First-principles data

4H-SiC (space group P63mc), P on C's site, 4H polytype, quasi-cubic (k) C site, charge +1, no free-carrier scattering, averaged over directions by HSE06 (partly with r²SCAN force constants) + T-matrix and Boltzmann transport (remark: the same calculation in r2SCAN missed its lab check on dopants that give free carriers; the defect's scattering is probably a little low) → lattice heat conductivity for 1 × 10¹⁷ defects per cubic centimetre at 300 K 471 W m⁻¹ K⁻¹, lattice component of the thermal conductivity at 300 K with 1 × 10¹⁸ defects per cm³ 466 W m⁻¹ K⁻¹, 300 K lattice thermal conductivity at a defect density of 1E19 cm-3 430 W m⁻¹ K⁻¹, lattice thermal conductivity at 300 K for a defect concentration of 1 × 10²⁰ cm⁻³ 309 W m⁻¹ K⁻¹, lattice thermal conductivity κ$_{L}$ (300 K, 1e21 defects/cm³) 163 W m⁻¹ K⁻¹